SevenNet-0 (machine-learned potential) gives rock-salt yttrium monoselenide (remark: without LO-TO splitting) a highest Γ-point phonon frequency of 178 cm-1.
r2SCAN+D3(BJ) gives Xe (space group P63/mmc) (at 4.5 GPa) (remark: without LO-TO splitting) a highest Γ-point phonon frequency of 102 cm-1.